{"compound": "Sc₃Zr₂Ag₃", "space_group": "Immm, No. 71", "method": "DFT (r2SCAN)", "volume-specific absorption cross-section σ_abs/V of a small sphere in H₂O (400–700 nm) [μm²/μm³]": 20, "volume-specific absorption cross-section σ_abs/V of a small sphere in H₂O (700–1350 nm) [μm²/μm³]": 5.9}
{"compound": "Sr3LaMg4", "space_group": "P4/mmm", "method": "DFT (r2SCAN)", "shear modulus μ [GPa]": 14.1, "elastic modulus [GPa]": 35.1, "ν": 0.24, "volumetric mass density [g/cm3]": 2.91, "inverse volume compressibility [GPa]": 22.8, "A_U": 2.0}
{"compound": "Pd₁₂Cu₆Ga", "space_group": "R-3, No. 148", "method": "DFT (r2SCAN)", "computed band gap [eV]": 0.0}
{"compound": "Cs₂SnPoSe₂", "space_group": "C2/m, No. 12", "method": "r2SCAN+rVV10", "E_above_hull [meV per atom]": 11, "cohesion energy [eV atom⁻¹]": 3.13, "volumetric mass density [g/cm3]": 4.98, "formation enthalpy with spin-orbit coupling [eV atom⁻¹]": -0.966}
{"compound": "AuTa₂Se₆", "space_group": "C2/m, No. 12", "method": "r2SCAN+rVV10", "average Bader charge of Au [e]": 0.03, "average Bader charge of Ta [e]": 1.81, "average Bader charge of Se [e]": -0.61}
{"compound": "Ag₂Sb₂S₅", "space_group": "P-1, No. 2", "method": "DFT (r2SCAN)", "computed smallest direct gap including spin–orbit coupling (SOC) [eV]": 1.16}
{"compound": "Tl₂GeOS₂", "space_group": "P-1, No. 2", "method": "hybrid DFT (HSE06)", "computed band gap [eV]": 2.8}
{"compound": "MgAg₂Al", "space_group": "P4/mmm, No. 123", "method": "DFT (r2SCAN)", "L* value": 86, "color coordinate a*": 2, "b* coordinate in CIELAB colour space": -2, "colour coordinate C* (CIELAB)": 3}